With r2SCAN, we obtain for antiperovskite Ca3SnO (Pm-3m) (+1.5% uniaxial strain along [111]) a theoretical electronic band gap of 0.2 eV.
With rVV10, we obtain for In3Ag2Co2Sb3 (P3m1) a theoretical electronic band gap of 0.0 eV.
Calculations on wurtzite-stannite Cu₂ZnSiS₄ (+0.75% uniaxial strain along [001]) with HSE06 yield a theoretical electronic band gap of 2.7 eV. As measured, unstrained Cu2ZnSiS4 (wurtz-stannite, Pmn21) has a band gap of 3.1 eV (indirect, E parallel to c, extrapolated to 0 K).
Calculations on BaNiSn₂ intermetallic (Cmcm) with HISS yield a theoretical electronic band gap of 0.0 eV.
With N12, we obtain for Mn₃Sn₂ intermetallic (Pnma) a theoretical electronic band gap of 0.0 eV.
With HSEsol, we obtain for the sodium bismuth chloride NaBiCl₆ (R-3m) a theoretical electronic band gap of 1.7 eV.
Calculations on antiperovskite Sr₃GeO (Pnma) (-1.2% uniaxial strain along [010]) with HSE06 (remark: doubtful: the k-mesh, or the interpolation on it, may be too coarse) yield a theoretical electronic band gap of 0.9 eV.
With LDA, we obtain for the lead mercury zinc sulfide Pb₃HgZn₃S₇ (R3m) a theoretical electronic band gap of 0.4 eV.